With HSE06@PBE, we obtain for an atomically thin sheet of HgGeBr6 a calculated smallest direct gap of 2.490 eV.